crystal & symmetry & system & functional & remark & result \\
\hline
double perovskite AgCs$_2$F$_6$K & - & K-site Ba (BaK), 1 in 4 & DFT (PBEsol) & - & unit cell dimension a 9.243 Å; average distance from the dopant site to its 6 nearest neighbors 2.431 Å; relative change in volume per atom 2.540 % \\
SSn$_3$Te$_2$ & P$\bar{3}$m1, No. 164 & (10$\bar{1}$0) surface plane, 11.2 Å film & MACE-MPA-0 (machine-learned potential) & - & surface formation energy 0.23 J/m² \\
hexagonal GaS & - & neutral missing Ga atom (VGa), 32-atom cell & PBE+D3(BJ) & - & net magnetic moment of the simulation cell (spin only) 1 μB; maximum atom-resolved spin moment 0.085 μB \\
Bi$_2$SeTe$_2$ & R3m, No. 160 & nanosheet, 3 layers & rev-vdW-DF2 & doubtful & electron affinity (EA) 5.64 eV \\
CaMgGe2Si2 & R3m & (11-20) surface, 3.8 Å film & DFT (r2SCAN) & - & electron affinity (EA) 4.03 eV \\
GeHfN$_8$Si$_4$ & Pm, No. 6 & - & r2SCAN+D3(BJ)-ATM & doubtful & harmonic average of the effective mass of holes over crystal directions 3.133 mₑ \\
Sb2Te3 & - & neutral Sb-on-Te antisite (3-fold site) in a sheet, 35-atom cell & revPBE & doubtful & net magnetic moment of the simulation cell (spin only) 0.397 μB; maximum atom-resolved spin moment 0.013 μB \\
θ-TaN & P-6m2 & (11-20) surface, 4.4 Å film & DFT (PBE) & - & electronic density of states near the Fermi level (within about 0.2 eV) 1.101 states/eV per atom \\
Ruddlesden-Popper CdCl$_4$Rb$_2$ & - & (100) surface plane, 5.2 Å film & MACE-MPA-0 (machine-learned potential) & - & surface formation energy 0.13 J/m² \\
OSr & - & (001) slab, about 13 Å thick, with Cd for the outermost Sr & HSE03 & - & calculated bandgap energy 1.43 eV \\
GeSc$_2$SeTe$_3$ & Imm2, No. 44 & - & hybrid DFT (HSE06) & - & calculated minimum direct energy gap 1.047 eV \\
AsGaInN & P3m1, No. 156 & (11$\bar{2}$0) surface plane, 7.1 Å film & PW91 & doubtful: it includes the strain energy of another functional's geometry & surface formation energy -0.20 J/m² \\